Computed values

1. alpha-quartz SiO2, V_O-H_i associate, charge +1, C1 symmetry, local vibrational mode: the highest of 2 found about its light atoms, mainly a stretch of Si-H: RPBE at r2SCAN's lattice (remark: further local modes may be missing) harmonic wavenumber 2311 cm-1